Simulation summary

According to EAM (force field), intermetallic PtCo₂Al₆ (P4/mmm, #123) (under an applied pressure of 4 GPa) has a cell volume per atom of 16.3 Å³ per atom. At the DFT (PBE) level, Sn2CTe6 (C222) (at 1 GPa) shows a longest Te bond length in the first coordination shell of 2.817 Å and a ΔV/V0 of -5.390 %. At the DFT-LDA level, zirconium platinum silicide (ZrPtSi) (P4₂22, #93) shows an electronic density of states near the Fermi level (within about 0.4 eV) of 0.692 states/eV per atom. According to DFT (PBE), TiGeSi (P2) (at 8 GPa) has a lattice parameter a of 4.832 Å, a b-axis lattice constant of 8.274 Å, a unit-cell parameter c of 4.927 Å, a ρ of 5.748 g/cm3, a mean NN distance of 2.553 Å and a distance from silicon to the closest atom in its first coordination shell of 2.546 Å. According to HSE06@PBE, Al4P3As (Amm2) (on the lattice of Ga4P3As) has a theoretical band-gap energy of 2.05 eV. At the vdW-DF level, Zn₃GeO₄ (R3m, #160) shows a me* of 0.19 m0. At the r2SCAN meta-GGA level, lead aluminum zirconium oxide (PbAl₂ZrO₆) (P4/mmm, #123) shows a ρ of 7.319 g/cm3, a mean NN distance of 1.986 Å, a lattice parameter a of 3.695 Å, a unit-cell parameter c of 7.453 Å and a ⟨dNN⟩ (Zr site, 12-fold coordination) of 2.501 Å. At the DFT (PBE) level, Al3As2Sb (C222) shows a cell volume per atom of 25.7 Å³ per atom. At the DFT (PBEsol) level, Ag₃AsSe₃ (R3c, #161) (+2.25% isotropic strain within the (0001) plane) shows an energy difference ΔE with respect to the unstrained lattice of 2.596 meV atom⁻¹ and a mean in-plane normal stress in the tension-positive convention of 1.015 GPa. At the DFT (PBEsol) level, In4Al2P5As (Pmm2) (remark: without LO-TO splitting) shows an ω_max(Γ) of 413 1/cm. At the optB88-vdW level, ZrHf3Si2Ge2 (Pmm2) shows an electronic density of states near the Fermi level (within about 0.2 eV) of 0.388 states/eV per atom. According to DFT (PBE), CoIr (P63/mmc) (remark: not the ground state) has a theoretical band-gap energy of 0.00 eV. At the PW91 level, GeSiN₂O (Cc, #9) (+3% isotropic strain within the (001) plane) shows a theoretical minimum direct band gap of 3.130 eV. As measured, Si3N4 (Fd-3m) has a density of 4 g/cm³ (γ) and a = 7.8 Å (γ, powder, X-ray diffraction). According to DFT (PBE), γ-Si3N4 (Fd-3m) has a ρ of 3.945 g/cm3, a mean NN distance of 1.816 Å, a lattice parameter a of 7.788 Å and a d_min(Si–any atom) of 1.787 Å. At the DFT (PBEsol) level, Zn₃SSe₂ (I4̄m2, #119) shows an elastic constant C33 of 94.20 GPa, an elastic constant C44 of 40.78 GPa, a Hill-averaged Poisson ratio of 0.311, a longitudinal sound speed in the polycrystalline material of 4.673 km s⁻¹, a shear sound speed (polycrystalline) of 2.446 km s⁻¹ and a Debye temperature from elastic wave velocities of 293.9 K. At the DFT (PBEsol) level, Au4GaSn (R3) shows a lattice parameter a of 5.391 Å, a unit-cell parameter c of 13.24 Å, a ρ of 14.59 g/cm3 and a mean NN distance of 2.779 Å. At the DFT (PBEsol) level, cubic SrTiO₃ (+3% biaxial strain parallel to (001), zero out-of-plane strain) shows a mean in-plane normal stress in the tension-positive convention of 11.31 GPa. At the DFT (PBEsol) level, a sheet of WSeTe (+1% uniaxial strain along the shortest lattice vector) shows a valence band maximum below the vacuum level of 4.87 eV. According to MACE-MPA-0 (machine-learned potential), AgAs2 (Pa-3) has a relative energy E_rel (reference: Pnnm structure) of 55.73 meV atom⁻¹. At the PBE0@PBE level, a sheet of In4Ga2Se5S shows a theoretical minimum direct band gap of 3.320 eV. At the DFT (PBE) level, ordered In₀.₅GaAl₀.₅O₃ (R3, #146) (remark: doubtful: it includes the strain energy of another functional's geometry) shows a ΔEf of -2.01 eV atom⁻¹. At the DFT (PBEsol) level, ordered Ag₃Ga₀.₅Al₀.₅F₆ (R3̄m, #166) shows a ΔEf of -1.69 eV atom⁻¹. According to DFT (PBEsol), barium strontium cadmium oxide (BaSrCdO₃) (Imm2, #44) has a cell volume per atom of 17.5 Å³ per atom. At the PET-OMAD-S (machine-learned potential) level, In6Se7 (P21/m) (+1.6% biaxial strain in the (001) plane) shows an energy difference ΔE with respect to the unstrained lattice of 2.640 meV atom⁻¹ and a mean in-plane normal stress in the tension-positive convention of 1.023 GPa.